Simulation summary

Q: What does r²SCAN give for the nitrogen interstitial in C40 MoSi2 (remark: this charge state isn't settled)?
A: The distance from the N atom to its nearest neighbour, Si (charge -3) is 1.71 Å.